Calculated properties

PET-MAD-S 1.6 (machine-learned potential) gives Ca₂SbF (space group R-3m) an elastic constant C11 of 27.66 GPa, an elastic constant C12 of 61.74 GPa, an elastic constant C13 of 16.74 GPa, an elastic constant C33 of 59.81 GPa and an elastic constant C44 of 19.99 GPa. MACE-MPA-0 (machine-learned potential) gives Ru3Pt2 (space group P-3m1) an elastic constant C11 of 206.1 GPa, an elastic constant C12 of 271.9 GPa, an elastic constant C13 of 139.4 GPa, an elastic constant C33 of 274.7 GPa and an elastic constant C44 of 8.01 GPa.